Formula	System	Theory	Electron work function [eV]	measured
beta-Sn	(001)-oriented surface, 8.7 Å thick film	PBEsol	4.05	Sn (I41/amd): work function 4.5 eV